Calculated properties

bare Ru(0001) slab, tetrakis(dimethylamido)hafnium adsorbed on a full inhibitor layer of pyridine (bound by pyridine → pyridine*; 2.5 per nm²), less one molecule per cell,, 1.57 nm² slab cell, gas phase at 10 Pa / transition-state theory on rev-vdW-DF2//r2SCAN+rVV10 (remark: not checked against measurements; with estimated vibrations) / log10 of the fractional coverage of physisorbed or chemisorbed intact molecules in equilibrium with the gas at 250 °C, not counting reactions -6.5